Simulation summary

Be2SeTe [I-42d]
functional: r2SCAN+D3(BJ)
static dielectric constant: 8

BaSrSe₂O₆ [R3̄, rhombohedral]
functional: r2SCAN
static dielectric constant: 10

Cu2Al2S2TeSe [P1]
functional: PBEsol
remark: doubtful
static dielectric constant: 10

Cs₃WO₃F₃ [R3, rhombohedral]
functional: r2SCAN
static dielectric constant: 8

CdHg3F8 [Pm]
functional: PBEsol
remark: doubtful
static dielectric constant: 15

NaLiCdO₂ [P3m1, trigonal], biaxially strained by -1.5% in the (112̄0) plane
functional: r2SCAN+D4
static dielectric constant: 9

Na₃LiCl₄ [Imm2, orthorhombic]
functional: PBEsol
static dielectric constant: 6

BaMg3C4N8 [R-3m]
functional: PBEsol
static dielectric constant: 12

RbAgSc₂S₄ [P6̄m2, hexagonal]
functional: r2SCAN
static dielectric constant: 20

TaSbO₅ [P4/n, tetragonal]
functional: r2SCAN+D3(BJ)
static dielectric constant: 19

Ba₂LaTaO₆ [R3̄, rhombohedral]
functional: r2SCAN
static dielectric constant: 45
experimental value: Ba2LaTaO6 (phase not stated): static permittivity = 37.1 (ceramic, microwave frequency)

yttrium(III) sulfide [P3̄m1, trigonal]
functional: PBEsol
static dielectric constant: 20